Calculations on NH₂(ads) → NH(ads) + H(ads) on the Rh(211) surface with harmonic transition-state theory on RPBE//rev-vdW-DF2 yield a log10 of the forward rate constant in s⁻¹ (200 °C) of 0.1, a log10 of the forward rate constant in s⁻¹ (300 °C) of 2.4, a log10 of the forward rate constant in s⁻¹ (400 °C) of 4.0 and a log10 of the backward rate constant in s⁻¹ (300 °C, per site at unit coverages) of 4.4.
With harmonic transition-state theory on rev-vdW-DF2, we obtain for the reaction Mo((CH3)3CN)2(N(CH3)2)(NH)* → Mo((CH3)3CN)2(NH)* + N(CH3)2* on Mo/N-terminated β-Mo2N(001) (remark: this method missed its lab check on barriers; the program warned about an electronic state) a log10 of the forward rate constant in s⁻¹ (200 °C) of 4.5, a log10 of the forward rate constant in s⁻¹ (300 °C) of 6.0, a log10 of the forward rate constant in s⁻¹ (400 °C) of 7.1 and a log10 of the backward rate constant in s⁻¹ (300 °C, per site at unit coverages) of 7.9.
Calculations on the reaction between adsorbed cyclo[C(C(CH₃)₂)CH(O)CHC(CH₂)CHCH] and adsorbed O that yields adsorbed cyclo[C(C(CH₂)(CH₃))CH(O)CHC(CH₂)CHCH] and OH on Ru(0001) with harmonic transition-state theory on RPBE//rev-vdW-DF2 yield a log10 of the forward rate constant in s⁻¹ (200 °C, per site at unit coverages) of 2.7, a log10 of the forward rate constant in s⁻¹ (300 °C, per site at unit coverages) of 4.5, a log10 of the forward rate constant in s⁻¹ (400 °C, per site at unit coverages) of 5.8 and a log10 of the backward rate constant in s⁻¹ (300 °C, per site at unit coverages) of 5.0.
With harmonic transition-state theory on RPBE//rev-vdW-DF2, we obtain for RuO₂* → RuO* + O* on Ru/Si-terminated RuSi(110) with the CsCl structure (remark: the surface itself rearranges; the barrier may be too low, as DFT didn't follow the whole path; the barrier may be far too high, as the path may not begin at the reactant's lowest pose) a log10 of the forward rate constant in s⁻¹ (200 °C) of -1.0, a log10 of the forward rate constant in s⁻¹ (300 °C) of 1.5 and a log10 of the forward rate constant in s⁻¹ (400 °C) of 3.3.
Calculations on the decomposition of chemisorbed or physisorbed NH₂ to surface-bound NH and H on Al/Ni-terminated NiAl(110) with harmonic transition-state theory on r2SCAN+rVV10//rev-vdW-DF2 (remark: the same calculation in rev-vdW-DF2 missed its lab check on barriers) yield a log10 of the forward rate constant in s⁻¹ (200 °C) of 5.4, a log10 of the forward rate constant in s⁻¹ (300 °C) of 6.8, a log10 of the forward rate constant in s⁻¹ (400 °C) of 7.7 and a log10 of the backward rate constant in s⁻¹ (300 °C, per site at unit coverages) of 2.8.
Calculations on the CoSi₂(111) surface reaction SiClN(C(CH₃)(NCH(CH₃)₂))(CH(CH₃)₂) → iPr-amd + SiCl (Si termination, all species adsorbed) (iPr-amd: N,N'-diisopropylacetamidinate) with harmonic transition-state theory on r2SCAN+rVV10//rev-vdW-DF2 (remark: the same calculation in rev-vdW-DF2 missed its lab check on barriers) yield a log10 of the forward rate constant in s⁻¹ (200 °C) of 0.2, a log10 of the forward rate constant in s⁻¹ (300 °C) of 2.5, a log10 of the forward rate constant in s⁻¹ (400 °C) of 4.0 and a log10 of the backward rate constant in s⁻¹ (300 °C, per site at unit coverages) of 0.4.
Calculations on the reaction CCHCHC* → 2 CHC* on Ni(111) with harmonic transition-state theory on RPBE//rev-vdW-DF2 yield a log10 of the forward rate constant in s⁻¹ (200 °C) of -1.6, a log10 of the forward rate constant in s⁻¹ (300 °C) of 1.1, a log10 of the forward rate constant in s⁻¹ (400 °C) of 3.0 and a log10 of the backward rate constant in s⁻¹ (300 °C, per site at unit coverages) of 3.0.
Calculations on the reaction H₂* + F* → HF* + H* on Mo(321) with harmonic transition-state theory on r2SCAN+rVV10//rev-vdW-DF2 (remark: the same calculation in rev-vdW-DF2 missed its lab check on barriers) yield a log10 of the forward rate constant in s⁻¹ (200 °C, per site at unit coverages) of -3.1, a log10 of the forward rate constant in s⁻¹ (300 °C, per site at unit coverages) of -0.3, a log10 of the forward rate constant in s⁻¹ (400 °C, per site at unit coverages) of 1.6 and a log10 of the backward rate constant in s⁻¹ (300 °C, per site at unit coverages) of 9.5.
With harmonic transition-state theory on RPBE//rev-vdW-DF2, we obtain for loss of one I atom from adsorbed SiH₂I₂ to the surface, forming SiH₂I* and I*, on Si-terminated NiSi₂(111) (remark: the reactant is unbound in this method, so this means little) a log10 of the forward rate constant in s⁻¹ (200 °C) of 8.4, a log10 of the forward rate constant in s⁻¹ (300 °C) of 9.1 and a log10 of the forward rate constant in s⁻¹ (400 °C) of 9.6.
With harmonic transition-state theory on RPBE//rev-vdW-DF2, we obtain for the surface reaction Al(CH₃)₂* + Ti(CH₃)Cl₃* → Al(CH₃)₂Cl* + Ti(CH₃)Cl₂* on the Al-terminated γ-TiAl(110) surface (remark: may include the slab's own magnetism; only an estimate, as no saddle converged) a log10 of the forward rate constant in s⁻¹ (200 °C, per site at unit coverages) of 7.3, a log10 of the forward rate constant in s⁻¹ (300 °C, per site at unit coverages) of 8.1, a log10 of the forward rate constant in s⁻¹ (400 °C, per site at unit coverages) of 8.7 and a log10 of the backward rate constant in s⁻¹ (300 °C, per site at unit coverages) of 8.4.
With harmonic transition-state theory on RPBE//rev-vdW-DF2, we obtain for SiF₂(a) → SiF(a) + F(a) on the Si-terminated (112) face of the tetragonal polymorph of WSi₂ (remark: the surface itself rearranges) a log10 of the forward rate constant in s⁻¹ (200 °C) of 3.9, a log10 of the forward rate constant in s⁻¹ (300 °C) of 5.4, a log10 of the forward rate constant in s⁻¹ (400 °C) of 6.4, a log10 of the backward rate constant in s⁻¹ (300 °C, per site at unit coverages) of 3.8 and a log10 of the reaction probability per collision from the gas (300 °C) of -0.4.
Calculations on cleavage of CH₂OH* into CH₂* and OH* on PtSi(011) terminated by Si (axis convention b < a < c) with harmonic transition-state theory on r2SCAN+rVV10//rev-vdW-DF2 (remark: the same calculation in rev-vdW-DF2 missed its lab check on barriers) yield a log10 of the forward rate constant in s⁻¹ (200 °C) of 6.4, a log10 of the forward rate constant in s⁻¹ (300 °C) of 7.4, a log10 of the forward rate constant in s⁻¹ (400 °C) of 8.1 and a log10 of the backward rate constant in s⁻¹ (300 °C, per site at unit coverages) of -4.0.
With harmonic transition-state theory on RPBE//rev-vdW-DF2, we obtain for decomposition of adsorbed CH₂C to adsorbed CH₂ and adsorbed atomic carbon on Al-terminated RuAl(100) a log10 of the forward rate constant in s⁻¹ (200 °C) of -3.6, a log10 of the forward rate constant in s⁻¹ (300 °C) of -0.7, a log10 of the forward rate constant in s⁻¹ (400 °C) of 1.4 and a log10 of the backward rate constant in s⁻¹ (300 °C, per site at unit coverages) of 1.9.
With harmonic transition-state theory on RPBE//rev-vdW-DF2, we obtain for the reaction Ir(EtCp)(chd)* → Ir(EtCp)* + chd* on Ir(211) precovered with 1.6 (EtCp) per nm² (1.82 nm² cell, chd: 1,3-cyclohexadiene) (remark: may be too fast, as any rise to the separated fragments isn't counted; the reactant is unbound in this method, so this means little) a log10 of the forward rate constant in s⁻¹ (200 °C) of 8.5, a log10 of the forward rate constant in s⁻¹ (300 °C) of 9.3 and a log10 of the forward rate constant in s⁻¹ (400 °C) of 10.0.
Calculations on BF₃(ads) → BF₂(ads) + F(ads) on the W(110) surface with harmonic transition-state theory on optB88-vdW//rev-vdW-DF2 (remark: the same calculation in rev-vdW-DF2 missed its lab check on barriers) yield a log10 of the forward rate constant in s⁻¹ (200 °C) of 10.1, a log10 of the forward rate constant in s⁻¹ (300 °C) of 10.7, a log10 of the forward rate constant in s⁻¹ (400 °C) of 11.0, a log10 of the backward rate constant in s⁻¹ (300 °C, per site at unit coverages) of 10.6 and a log10 of the reaction probability per collision from the gas (300 °C) of -0.5.
With harmonic transition-state theory on rev-vdW-DF2, we obtain for dissociation of adsorbed C₂H₅ into C₂H₄* and H* on Al-terminated θ-CuAl₂(001) (remark: this method missed its lab check on barriers) a log10 of the forward rate constant in s⁻¹ (200 °C) of 0.6, a log10 of the forward rate constant in s⁻¹ (300 °C) of 2.7, a log10 of the forward rate constant in s⁻¹ (400 °C) of 4.2 and a log10 of the backward rate constant in s⁻¹ (300 °C, per site at unit coverages) of 4.4.